Fe3MnSi4 (R3) by TM → magnetic moment 0.12 μ_B/atom